Calculated properties

[r2SCAN-D4//ωB97X-D3(BJ)] the gas-phase ion-pair formation e⁻ + NHF2 → NF2⁺ + H⁻ + e⁻ (remark: not checked against measurements): thermochemical threshold energy at 0 K = 13.87 eV
[r2SCAN with spin–orbit coupling] CaIr3Si7 [R-3c], relaxed using the r2SCAN functional: product ρλ of resistivity and mean free path (constant mean free path, along a) = 29.5 ×10⁻¹⁶ Ω m², product ρλ of resistivity and mean free path (constant mean free path, along c) = 56.7 ×10⁻¹⁶ Ω m², product ρλ of resistivity and mean free path (constant mean free path, from the conductivity's mean over directions) = 35.1 ×10⁻¹⁶ Ω m²
[r2SCAN + a Boltzmann-Landauer line model] polycrystalline fluorite CoSi2 interconnect line with a 0.5 nm nonconducting liner, trench AR 2, 295 K, non-specular walls, grains one line-width long (remark: not checked against measurements; some of the line model's inputs missed their lab checks; the grain boundaries' resistance may not be converged; a grain boundary is taken without spin, though a magnetic state lies lower; the grain boundaries' resistance may depend on the cell): resistance per length (8 nm wide trench) = 4760 Ω/μm, resistance per length (10 nm wide trench) = 2400 Ω/μm, resistance per length (15 nm wide trench) = 729 Ω/μm, resistance per length (20 nm wide trench) = 326 Ω/μm, resistance per length (50 nm wide trench) = 30.3 Ω/μm
[harmonic transition-state theory on rev-vdW-DF2] cyclo[C(CH2CH2)CH(O)CHCHCHCH]* + O* → cyclo[C(CH2CH)CH(O)CHCHCHCH]* + OH* on Ru(10-11) (remark: this method missed its lab check on barriers): log10 of the forward rate constant in s⁻¹ (200 °C, per site at unit coverages) = 0.7, log10 of the forward rate constant in s⁻¹ (300 °C, per site at unit coverages) = 2.9, log10 of the forward rate constant in s⁻¹ (400 °C, per site at unit coverages) = 4.4, log10 of the backward rate constant in s⁻¹ (300 °C, per site at unit coverages) = 4.5
[scalar-relativistic PBE0] isolated system of one neutral neon atom and one neutral chromium atom, ΔE = E_pair − ΣE_atom, lowest electronic state identified (remark: not checked against measurements): interaction energy (1.5 Å apart) = 5.252 eV, interaction energy (1.6 Å apart) = 3.659 eV, interaction energy (1.8 Å apart) = 1.716 eV, interaction energy (2 Å apart) = 0.863 eV, interaction energy (2.2 Å apart) = 0.469 eV, interaction energy (2.4 Å apart) = 0.269 eV
[r2SCAN-D4//ωB97X-D3(BJ)] the gas-phase protolysis WF6 + (CH3)3CNH2 → W((CH3)3CNH)F5 + HF (remark: the same calculation in ωB97M-V missed its lab check on transition metals' reaction enthalpies): reaction enthalpy at 298 K = 40.6 kJ/mol
[r2SCAN+rVV10//rev-vdW-DF2] SiCl2F2 adsorbed on the Co/Si termination of CoSi(100) (remark: the same calculation in rev-vdW-DF2 missed its lab check on binding energies; an adsorbed state has a lower form, perhaps behind a barrier; the slab's lower magnetic state isn't used): harmonic free energy of adsorption at 10 Pa (200 °C) = 0.61 eV, harmonic free energy of adsorption at 10 Pa (300 °C) = 0.85 eV, harmonic free energy of adsorption at 10 Pa (400 °C) = 1.09 eV
[LAK] La7Ir3 [P63mc], relaxed using the r2SCAN functional: product ρλ of resistivity and mean free path (constant mean free path, along a) = 34.1 ×10⁻¹⁶ Ω m², product ρλ of resistivity and mean free path (constant mean free path, along c) = 21.2 ×10⁻¹⁶ Ω m², product ρλ of resistivity and mean free path (constant mean free path, from the conductivity's mean over directions) = 28.3 ×10⁻¹⁶ Ω m²
[harmonic transition-state theory on r2SCAN+rVV10//rev-vdW-DF2] surface reaction Al(Me-amd)I(ads) → AlI(ads) + Me-amd(ads) on RhAl(110) with mixed Al/Rh termination, Me-amd: N,N'-dimethylacetamidinate (remark: the same calculation in rev-vdW-DF2 missed its lab check on barriers; a pose with a barely broken bond is lower; DFT didn't follow the whole path): log10 of the forward rate constant in s⁻¹ (200 °C) = 2.8, log10 of the forward rate constant in s⁻¹ (300 °C) = 4.1, log10 of the forward rate constant in s⁻¹ (400 °C) = 5.0
[ωB97X-D3(BJ)] post-reactive complex for Al(CH3)2Cl + Al(C2H5)3 → Al(C2H5)(CH3)2 + Al(C2H5)2Cl (ligand exchange, gas phase), in the singlet electronic state: Al-Cl distance (bond that the reaction forms) = 2.30 Å, Al-Cl Mayer bond order (bond that the reaction forms) = 0.61
[PBEsol on r2SCAN geometries] zinc oxide [P63mc], P_O at the (0001) I1 stacking fault, q = -1 (remark: not checked against measurements): segregation energy (on the site nearest the fault plane, negative if bound, from the side of the polar fault on which the guest's energy is lower) = -0.037 eV
[r2SCAN+rVV10] isolated slab with 8 metal-atom layers built from bulk P21/c ZrO2 in the (-111) orientation, pristine surfaces, 2D lattice optimized, areas of the initial as-cut cell (remark: the same calculation in HSE06 missed its lab check; the k-mesh can miss a band edge): ionisation energy (from the bulk band edge, mean of both faces) = 7.17 eV